First-principles data

| Formula | Space group | System | Functional | E_strained − E_unstrained [meV atom⁻¹] | avg. in-plane stress (+ = tension) [GPa] |
|---|---|---|---|---|---|
| Ti₂NbN₃ | P3̄m1 | -1.5% isotropic strain within the (0001) plane | PET-OMat-S (machine-learned potential) | 5.693 | -6.330 |
| AlYO₃ | P3m1 | +2% isotropic strain within the (0001) plane | PBE | 8.370 | 5.236 |